Calculated properties

Task: estimate the PET-OMat-S (machine-learned potential) result for calcium indium silicide (CaIn₂Si₂) [P4mm].
Answer: elastic stiffness coefficient c44 22.75 GPa and ν_VRH 0.275